Simulation summary

With transition-state theory on HSE06-D3(BJ)//r2SCAN+rVV10, we obtain for the reaction [C6H5O3P]H* + MoO2Cl2 → [C6H5O3P]MoO2Cl* + HCl at a full inhibitor layer of phenylphosphonic acid (bound by PhPO3H2 + OH* → PC6H6O3* + H2O; 3.4 per nm²) on amorphous SiO2 with 4.1×10¹⁴ OH/cm² (10 Pa gas pressure, 1.45 nm² cell) (remark: not checked against measurements; one patch of a glass that a learned potential made; the slab has a lower form; with estimated vibrations) an Arrhenius activation energy of the reaction from the adsorbed state at 400 °C of 1.33 eV, a log10(k/s⁻¹) from the adsorbed state at 400 °C of 3.3 and a log10 of the fraction of impinging molecules that react at 400 °C of -6.2.
With transition-state theory on r2SCAN+rVV10, we obtain for the reaction [C4H10Si]H* + Ru(EtCp)2 → [C4H10Si]Ru(EtCp)* + EtCpH (Ru(EtCp)2 = bis(ethylcyclopentadienyl)ruthenium) at a full inhibitor layer of butylsilane (bound by SiH3(nBu) → SiC4H11* + ½ H2; 5.6 per nm²), less one molecule per cell, on pristine (100) surface of TiN (10 Pa gas pressure, 1.78 nm² cell) (remark: not checked against measurements; from a constrained structure, not a true saddle; other bonds change too; with estimated vibrations) an Arrhenius activation energy of the reaction from the adsorbed state at 250 °C of 5.57 eV, a log10 of the frequency factor for reaction of the adsorbed molecule in s⁻¹ at 250 °C of 13.5, a log10(k/s⁻¹) from the adsorbed state at 250 °C of -40.1 and a log10 of the fraction of impinging molecules that react at 250 °C of -53.4.